Computed values

crystal; space group; case; theory; remark; result
amorphous oxide of In and Zn in the atomic ratio 2:1; -; "O atom (bonded to 4 In; 2.96 Å from the defect) at an O vacancy holding one H (charge +1; as H on metal; the missing O was bonded to 2 In and 2 Zn; nearest metals Zn at 2.2 Å, Zn at 2.3 Å, In at 2.3 Å, In at 2.6 Å and In at 3.0 Å)"; r2SCAN meta-GGA; "not checked against measurements; a learned potential made the glass; without the cell's charged background, about 0.2 eV higher per unit of positive charge; with the core hole its sign may differ"; "initial-state O 1s core-level binding energy shift relative to the O average in the defect-free film -0.07 eV; initial-state O 1s core-level shift (CLS) from the same atom's binding energy in the pristine structure -0.04 eV"
gaseous RuH(GeH3)(dmbd)(CO)2; -; dmbd: 2,3-dimethylbutadiene; ωB97X-D3(BJ); -; dipole moment μ 3.03 D
4H-SiC; P6_3mc; B_{Si}-Mg_{Si} pair, 4H polytype, charge -2, spin 1/2, on the quasi-cubic site of Si and the quasi-cubic site of Si, about C1 symmetry, nucleus: C with 1 B at 1.67 Å, 2 Si at 1.87 to 1.88 Å and 1 Mg at 2.20 Å, with the most spin; PBEsol on HSE06 geometries; -; "¹³C isotropic hyperfine parameter a_iso 39.7 MHz; ¹³C anisotropic hyperfine parameter b (A∥ = a + 2b) 43.6 MHz; integrated spin magnetization in the atom's Voronoi volume 0.465 electrons"
bare InP (110) substrate; -; N atom (bonded to 2 C and Hf, and to In of the surface) of intact adsorbed HfCp(NMe2)3, θ = 0.68 nm⁻²; PBEsol ΔSCF on r²SCAN+rVV10 geometries; its lab check passed, but had no case like this; N 1s core-level binding energy (CLBE, from the surface's pre-adsorption vacuum level, aligned to one measured peak) 403.44 eV
a shorted capacitor of wurtzite Ga0.67Sc0.33N (0001) between Re(0001) electrodes; -; 8 cation planes thick, ordered alloy with zigzag chains of the rarer cation, hcp Re strained to fit the film, single domain, planes counted from the interface that the polarization points away from; r²SCAN+rVV10; "not checked against measurements; an interface reacted"; "Bader charge averaged over the cations in cation plane 7 1.69 e; Bader charge averaged over the cations in cation plane 8 1.41 e"
the reaction CoO(Cp)* → Co(Cp)* + O* on Co(0001); -; -; harmonic transition-state theory on rev-vdW-DF2; this method missed its lab check on barriers; "log10 k_fwd (s⁻¹) at 200 °C 8.4; log10 k_fwd (s⁻¹) at 300 °C 9.2; log10 k_fwd (s⁻¹) at 400 °C 9.8; 300 °C reverse rate constant per site at unit coverages, log10(k/s⁻¹) 8.9"
non-crystalline HfOF2; -; reaction Hf(C2H5)* + F* + Zn(C2H5)2(g) → Hf(C2H5)2* + ZnF(C2H5)(g) at a top Hf atom (originally bonded to 6 F), 1.39 nm² slab cell; ωB97M-V//r²SCAN+rVV10; "not checked against measurements; a state may be metastable; one site of one small amorphous model"; reaction energy for uptake of the ligand 0.89 eV
non-crystalline SrTiO3; -; reaction Ti-O + NH3 → Ti-NH2 + H-O of one molecule with one Ti-O bond, at one 1.83 Å bond picked as typical, with the attacked Ti bonded to 5 O, and the leaving O to 2 Ti and 2 Sr at angles of 90°, 94° and 129° to the bond, with the molecule beside it, before it reacts; r²SCAN+rVV10; "a learned potential made the glass; other bonds change too"; "r(Ti_attacked–O_leaving) 1.89 Å; d(Ti–N) between the attacked atom and the N from the molecule 3.20 Å; distance d(N–H) between the molecule's N and the H being transferred 1.02 Å; separation between the departing oxygen and the hydrogen being transferred 4.07 Å"
SiH3N(CH3)2 adsorbed on Ru/Si-terminated CsCl-type RuSi(110) precovered with 7.2 Cl per nm²; -; 0.97 nm² cell; rev-vdW-DF2; "the surface itself rearranges; the layer rearranges into a higher form than its reference, and a lower one may exist"; "adsorbate net charge from Bader charge analysis 0.33 e; work function shift upon adsorption -0.66 eV; maximum harmonic vibrational wavenumber of the adsorbate 3015 1/cm"
reaction H2* → 2 H* on Si-terminated IrSi(011) (axes b < a < c) precovered with 12.7 H per nm²; -; slab cell with a surface area of 1.57 nm²; harmonic transition-state theory on optB88-vdW//rev-vdW-DF2; "the same calculation in rev-vdW-DF2 missed its lab check on clean surfaces' barriers; DFT didn't follow the whole path"; "log10 k_fwd (s⁻¹) at 200 °C 9.0; log10 k_fwd (s⁻¹) at 300 °C 9.4; log10 k_fwd (s⁻¹) at 400 °C 9.6; 300 °C reverse rate constant per site at unit coverages, log10(k/s⁻¹) 10.5; log10 of the unblocked reaction probability per gas-surface encounter at 300 °C (no blocking by the layer) -1.9"
acetic acid-induced Si–O scission in Si(OH)F2-OSiH3 (a cluster mimicking SiO2) in aqueous medium; -; extra explicit waters: 3, etchant: 1 M, mechanism: associative; LC-ωPBE-D3(BJ)/SMD//B3LYP-D4; this method missed its lab check; ΔG(separated reactants → product complex) at 25 °C 42.3 kJ mol⁻¹
amorphous Si3N4 surface with 4.3 F/nm² and 4.3 NH/nm²; -; etch step (*N)2(*NH)SiF + HF(g) → (*N)2SiF2···*NH2 (HF adding across the Si-N back bond (to *NH)), at the reacting Si, whose initial neighbours F, N, N and N sit at 1.59, 1.69, 1.80 and 1.84 Å, lateral cell area 1.16 nm²; rev-vdW-DF2//r²SCAN+rVV10; "not checked against measurements; its edge-sharing tetrahedra may be unusually reactive; one patch of a glass that a learned potential made; one site of one small amorphous model; other bonds change too; the surface is metastable, as it has a lower form"; ΔE (separated reactants → product) -2.67 eV
aqueous cleavage of the Si-As bond of SiF3-AsH2 (a cluster model of arsenic-doped silicon) by F⁻; -; extra explicit waters: 3, etchant: 1 M, mechanism: associative; DLPNO-CCSD(T)/CBS//B3LYP-D4 plus ωB97M-V/SMD solvation; "this method missed its lab check; no saddle was found, so a constrained structure stands in for it"; ΔG‡(TS1) vs. separated reactants (Si–F formation, 25 °C) 34.0 kJ mol⁻¹
amorphous oxide of In and Ga in the atomic ratio 1:2; -; "O atom (bonded to 3 Ga; 2.99 Å from the defect) at an O vacancy holding one H (charge +1; as H on metal; the missing O was bonded to 3 Ga; nearest metals Ga at 1.9 Å, Ga at 2.3 Å, Ga at 2.7 Å, Ga at 2.9 Å and Ga at 2.9 Å)"; r2SCAN meta-GGA; "such values missed their lab check; a learned potential made the glass"; "nuclear quadrupole coupling constant C_Q of ¹⁷O 6.55 MHz; quadrupolar asymmetry 0.24"
rhodium silicide RhSi; Pnma; W diffusion by exchange with a vacancy, substitutional on the Rh site, paired with a Rh vacancy, b < a < c setting; r2SCAN meta-GGA; not checked against measurements; Eb(solute–vacancy), with Eb > 0 for attraction 0.25 eV
H_i in the interfacial region of Si2N2O on Si(001); -; 1.3 Å into the Si from interface 2, bonded to 2 Si at charge +1, bonded to 1 Si at charge -1; HSE06 hybrid DFT; "one site in one model; this method missed its lab check"; "+1/0 trap level above the silicon valence band edge 0.86 eV; depth of the (+1/0) transition level below the Si conduction band edge 0.26 eV; ε(+1/0) − E_VBM, a-Si2N2O 2.64 eV; CTL (+1/0) depth below the a-Si2N2O CBM 2.36 eV; 0/-1 trap level above the silicon valence band edge 0.96 eV; depth of the (0/-1) transition level below the Si conduction band edge 0.17 eV"
rhombohedral AlLaO3; R-3c; N_{O}-N_{O} pair, charge +4, C1 symmetry, atom: one of the defect's two N, with 1 N, 1 Al and 2 La as neighbours; r2SCAN meta-GGA; the structure may be metastable in r2SCAN; "largest wavenumber from the one-atom partial Hessian (rest of the lattice frozen) 1614 1/cm; second-highest vibrational wavenumber from the single-atom partial Hessian (all other atoms frozen) 367 1/cm; lowest vibrational wavenumber from the single-atom partial Hessian (all other atoms frozen) 293 1/cm"
amorphous In-Ga-Zn oxide (In:Ga:Zn = 1:2:1); -; "O atom (bonded to 1 Ga and 2 Zn; 2.74 Å from the defect) at interstitial H (charge -1; as H on metal; nearest metals Ga at 1.6 Å, In at 2.1 Å, Zn at 2.9 Å, Zn at 3.4 Å and Zn at 3.4 Å)"; LAK on r²SCAN geometries; "such values missed their lab check; a learned potential made the glass; usually not the lowest form at this charge; includes a lasting rearrangement of the glass"; nuclear quadrupole coupling constant C_Q of ¹⁷O 5.59 MHz
acetic acid-induced Al–N scission in Al(OH)2(H2O)-NHAl(OH)2(H2O) (a cluster mimicking AlN) in aqueous medium; -; 1 M etchant, 3 more waters treated explicitly, bond from the metal to the incoming group forms first; ωB97M-V/SMD//B3LYP-D4; "this method missed its lab check; includes the metal's uptake of water; the metal may hold too few waters; forms with a further bridge, which can be much lower, were left out"; "reactant complex (RC) electronic energy relative to infinitely separated reactants -105.5 kJ mol⁻¹; ΔE_elec of TS1 (Al–O formation, H transfer) vs. separated reactants -78.8 kJ mol⁻¹; electronic energy of the pre-cleavage intermediate bearing a new non-water ligand on the metal, referenced to the free reactants -114.2 kJ mol⁻¹; electronic energy of the exit-channel complex relative to the separated-reactant asymptote -162.7 kJ mol⁻¹"
uncoated TiC(100) substrate; -; ordered monolayer of the carboxylic acid C9H18O2 (R-COOH → RCOO* + ½ H2, R = octyl), molecules packed at 4.29 per nm², 2 to a cell; optB88-vdW on rev-vdW-DF2 geometries; "this kind of calculation missed its lab check; such changes were mostly too negative; noisy by about 0.05 eV"; ΔΦ -0.47 eV
titanium silicide TiSi2; Cmcm; Ru diffusion by exchange with a vacancy, on the Ti site, paired with a V_Ti, axes a < c < b, rich limits from the pure elements or spontaneous vacancy formation, competing phases ignored; PBEsol on r²SCAN geometries; "the same calculation in r2SCAN missed its lab check; an upper bound; diffusion in real samples may be far faster"; "activation energy of diffusion with equilibrium vacancies, Ti-rich 7.30 eV; activation energy of diffusion with equilibrium vacancies, Si-rich 5.29 eV"
the reaction Ni(CH2CHCH2)2* → Ni(CH2CHCH2)* + CH2CHCH2* on Ni-terminated δ-Ni2Si(100) (axes b < a < c) precovered with 13.4 Si per nm²; -; 1.05 nm² cell; RPBE//rev-vdW-DF2; "the surface itself rearranges; the clean surface was searched harder than the layer; it binds differently on the clean surface"; transition-state destabilisation relative to the clean surface, both energies referenced to the gas (positive = less stable) -0.17 eV
reaction Al(N(CH3)2)(C2H5)* → Al(N(CH3)2)* + C2H5* on Al-terminated D023-ZrAl3(110); -; -; harmonic transition-state theory on rev-vdW-DF2; this method missed its lab check on barriers; "log10 k_fwd (s⁻¹) at 200 °C 5.0; log10 k_fwd (s⁻¹) at 300 °C 6.4; log10 k_fwd (s⁻¹) at 400 °C 7.3; 300 °C reverse rate constant per site at unit coverages, log10(k/s⁻¹) 11.5"
Pca2₁ HfO2 with 3.12% Be on cation sites, compensated by vacancies on 1.56% of O sites; -; film orientation (111), biaxial strain +2%, one Hf31BeO63 SQS, switching path: uniform, via Pbcm, oxygen through the cation planes; r2SCAN meta-GGA; "the same calculation in r2SCAN+rVV10 missed its lab check; real films switch at far lower fields"; "ideal coercive field from the steepest point of the switching energy profile, forward 20.6 MV/cm; intrinsic coercive field from max. dE/dP along the path, backward switching 20.0 MV/cm"
c-In2O3; -; substitutional vanadium on the In site, +1 charge state, spin-1/2, at the In site with 6 O neighbors at an average distance of 2.19 Å, near-C2 symmetry; PBEsol on HSE06 geometries; -; "net spin magnetization summed over all In sites 0.09 electrons; net spin magnetization summed over all O sites 0.08 electrons; net spin magnetization summed over all V sites 0.84 electrons"
aluminum nitride AlN; -; Fe_{Al}, overall spin moment 4 μB when the defect charge is +1, 5 μB when it is 0; HISS; such values missed their lab check; "E(q = +1, Req of q = 0) − E(q = +1, Req of q = +1) 0.61 eV; Huang–Rhys factor in charge state +1, starting from the geometry of charge state 0 8.3; ħω_eff, charge state q = +1, along the +1/0 configuration coordinate 63 meV; E(q = 0, Req of q = +1) − E(q = 0, Req of q = 0) 0.67 eV; Huang–Rhys factor in charge state 0, starting from the geometry of charge state +1 8.7; ħω_eff, charge state q = 0, along the +1/0 configuration coordinate 68 meV"
first transition state in the aqueous oxidation of the Si-Ge bond of Si(GeH3)(SiH3)(OH)-GeH3 (a cluster model of SiGe) by peracetic acid; -; "3 further explicit waters, etchant at 1 mol/L, multistep oxidation; at this point: Si-O forms and 2 H transfers"; ωB97M-V/SMD//B3LYP-D4; -; "WBI of the Si–Ge bond to the leaving group 0.91; intrinsic atomic orbital (IAO) charge on the Si center 0.69 e; leaving-germanium IAO charge 0.17 e; Wiberg bond index of the forming Si–O bond 0.24"
a single Ti adatom at a B step (with a triangular microfacet) of Hf(0001); -; -; transition-state theory on RPBE with PBEsol's prefactor; "the same calculation in r2SCAN+rVV10 missed its lab check on barriers; functionals disagree on its spin; only a scale, as the barrier is under 3 kT"; "Γ_edge per path for hops along the step foot at 25 °C 1.3e+11 s⁻¹; Γ_edge per path for hops along the step foot at 100 °C 2.2e+11 s⁻¹; Γ_edge per path for hops along the step foot at 250 °C 4.3e+11 s⁻¹; Γ_edge per path for hops along the step foot at 400 °C 6.3e+11 s⁻¹"
amorphous oxide of In and Zn in the atomic ratio 1:2; -; "O atom (bonded to 1 In and 3 Zn; 2.84 Å from the defect) at interstitial H (charge -1; as a hydroxyl; nearest metals Zn at 2.3 Å, In at 2.4 Å, Zn at 2.5 Å, Zn at 2.6 Å and In at 3.1 Å)"; r2SCAN meta-GGA; "not checked against measurements; a learned potential made the glass; it may ionize in a larger cell; metals trap two of the electrons, and in HSE06 such forms are almost never as stable as charge +1; includes a lasting rearrangement of the glass; without the cell's charged background, about 0.2 eV higher per unit of positive charge; with the core hole its sign may differ"; "initial-state O 1s core-level binding energy shift relative to the O average in the defect-free film 0.10 eV; initial-state O 1s core-level shift (CLS) from the same atom's binding energy in the pristine structure 0.00 eV"
clean InN(10-10); -; "reaction C3H8(g) → CH(CH3)2* + H* (dissociative adsorption; CH(CH3)2 goes to the In atom and H to the N atom) at two top atoms that face each other across a trough (bare In and bare N), 1.61 nm² cell"; transition-state theory on r²SCAN+rVV10; this method missed its lab check on barriers; "log10(rate/s⁻¹) per free site from the gas at 1 Torr, 400 °C -0.3; log10(rate/s⁻¹) per free site from the gas at 1 Torr, 550 °C 0.1; log10(rate/s⁻¹) per free site from the gas at 1 Torr, 700 °C 0.4; log10(k/s⁻¹) from the adsorbed state at 400 °C 7.1; log10(k/s⁻¹) from the adsorbed state at 550 °C 8.0; log10(k/s⁻¹) from the adsorbed state at 700 °C 8.6"
Si2N2O; Cmc2_1; Co_{Si}, charge -2, spin 3/2, about C1 symmetry, nucleus: Si with 1 O at 1.64 Å and 3 N at 1.64 to 1.74 Å, 2.98 Å from the atom with the most spin; PBEsol on HSE06 geometries; the isotropic part lacks core polarization; "A_iso(²⁹Si) -1.59 MHz; anisotropic ²⁹Si hyperfine constant b (A∥ = a + 2b) -0.46 MHz"
H_i in the interfacial region of Al2O3 on Ge(001); -; 2.2 Å into the Ge from interface 2, the lower (001) face of Ge against Al2O3, bonded to 1 O at charge +1, bonded to 1 Ge at charge -1; HISS; "one site in one model; one charge is only metastable; its depth differs with its charge; the same calculation in HSE06 missed its lab check"; "+1/0 trap level above the germanium valence band edge 1.93 eV; +1/-1 trap level above the germanium valence band edge 1.22 eV"